DFT results

baddeleyite-type hafnium(IV) oxide, substitutional Pb on the Hf site (Pb_{Hf}), charge +1, spin 1/2, about C1 symmetry, nucleus: O with 3 Hf at 2.04 to 2.16 Å, 2.72 Å from the atom with the most spin; DFT-HSE06; principal component of A(¹⁷O) with the smallest absolute value: 0.01 MHz; ¹⁷O HFC principal value Aii (second largest in magnitude): 0.41 MHz; ¹⁷O HFC principal value Aii (greatest in magnitude): -37.5 MHz; core correction A1c to the ¹⁷O Fermi-contact hyperfine coupling: 10.6 MHz
alpha-quartz SiO2 (P3221), Sn on Si's site next to interstitial Na, in its lowest form at each charge; DFT-r2SCAN (remark: not checked against measurements); lowest principal value of the force dipole tensor at defect charge q = +1, Fermi level at the top of the valence band (positive when it dilates the crystal): 0.5 eV; intermediate principal value of the elastic dipole tensor (positive = expansive) for charge state +1, Fermi level at the VBM: 6.1 eV; highest elastic dipole principal value for the defect with charge +1, Fermi level at the top of the valence band (expansion positive): 11.9 eV
NH3* + I* → NH2* + HI* on the Si-terminated HfSi(210) surface (b < c < a); optB88-vdW//rev-vdW-DF2 (remark: not checked against measurements); energy of reaction with all species adsorbed separately: 1.57 eV
aqueous-phase scission of the titanium–oxygen bond in Ti(OH)2F-OTi(OH)3 (a molecular model for TiO2) by the OH⁻ ion, 3 more waters included explicitly, 1 mol dm⁻³ etchant, proceeds by hydrolysis; B3LYP-D4/C-PCM (remark: this method missed its lab check; the metal has fewer neighbors than in many solids, so may react far more easily than its film; the metal may hold too few waters; ωB97M-V's barriers on metals are below measured ones; forms with a further bridge, which can be much lower, were left out); Gibbs free energy rise ΔG (25 °C, between the two barrier-defining points of ωB97M-V): 31.4 kJ mol⁻¹
amorphous indium gallium zinc oxide with an atomic ratio of In:Ga:Zn = 1:3:2, In atom (with a share of the trapped electrons; neighbours O at 2.16, 2.25, 2.27 and 2.28 Å; nearest metal Zn at 2.72 Å; 1.8 Å from the defect) at an O vacancy (charge 0; the missing O was bonded to 2 In and 2 Zn; nearest metals Zn at 1.4 Å, In at 1.8 Å, Zn at 2.3 Å, In at 3.1 Å and Zn at 3.2 Å); r2SCAN ΔSCF (remark: not checked against measurements; a learned potential made the glass); core-electron binding energy shift ΔCEBE of In 3d from the In mean in the defect-free film: -0.27 eV
amorphous oxide of In and Ga in the atomic ratio 3:1, O atom (bonded to 4 In; 3.26 Å from the defect) at an O vacancy holding two H (charge +2; as one H on metal and a hydroxyl; the missing O was bonded to 4 In; nearest metals In at 2.2 Å, In at 2.2 Å, In at 2.2 Å, In at 2.7 Å and In at 3.8 Å); HSE06 on r2SCAN geometries (remark: such values missed their lab check; a learned potential made the glass; the sign means little, as η is near 1); ¹⁷O C_Q: 3.30 MHz
wurtzite AlN (P63mc), Pt on Al's site, net spin 1 μB at charge -2 and 0 μB at charge -3; HISS (remark: such values missed their lab check); Eem for electron capture at q = -2 (vertical, if radiative): 0.65 eV; Franck-Condon photoionization energy for electron release from charge -3: 2.79 eV; vertical optical emission energy, defect to valence band, charge -3 before capture: 3.83 eV; Franck-Condon photoionization energy for hole release from charge -2: 5.97 eV
vanadium trialuminide (I4/mmm), D022 structure, shear on the (001) plane in the [110] direction, remaining stresses relaxed to zero; DFT-PBEsol; true shear stress τ at γ = 1.4%: 1.50 GPa; true shear stress τ at γ = 3.5%: 3.72 GPa; true shear stress τ at γ = 7%: 7.29 GPa; true shear stress τ at γ = 10.5%: 10.6 GPa; true shear stress τ at γ = 14%: 13.5 GPa; true shear stress τ at γ = 17.5%: 15.7 GPa
transition state for formation of Ni(SiCl3)Cl and HCl from NiCl2 and SiHCl3 by homogeneous vapor-phase silylation, along the triplet reaction path; ωB97X-D3(BJ); abs(ν_imag): 561 cm-1; Ni–H bond length (additional bond between the reactants): 1.81 Å; Mayer bond order of the additional Ni–H bond between the two reactants: 0.18; Ni–Cl bond length (additional bond between the reactants): 2.48 Å; Mayer bond order of the additional Ni–Cl bond between the two reactants: 0.36; sum of Hirshfeld charges on the atoms of the first reactant: -0.14 e
the reaction Ni(CH2CHCH2)2* → Ni(CH2CHCH2)* + CH2CHCH2* on Si-terminated NiSi2(111) precovered with 15.6 Ni per nm², 1.15 nm² cell; optB88-vdW//rev-vdW-DF2 (remark: the same calculation in rev-vdW-DF2 missed its lab check on clean surfaces' barriers; an earlier saddle may be higher; the top lies below the separated reactants or products); reverse Ea relative to isolated adsorbed products: 0.12 eV; energy of the activated complex relative to the reactant in the gas phase: -2.37 eV
amorphous indium gallium zinc oxide with an atomic ratio of In:Ga:Zn = 1:4:1, O atom (bonded to 2 Ga and 1 Zn at 1.83 to 2.07 Å), defect-free, melt-quenched sample 3; LAK on r2SCAN geometries (remark: such values missed their lab check; a learned potential made the glass); ¹⁷O C_Q: 5.58 MHz
a 6-atom W cluster on bare IrO2(110), unreacted with the surface; r2SCAN+rVV10 (remark: this method missed its lab check; may include a change of the surface itself; a larger cell may hold a lower, longer shape; rests on an intact structure that is metastable against reacting with the surface; the thin slab distorts); energy difference between heaped or upright and flat-lying structures (former minus latter): -0.31 eV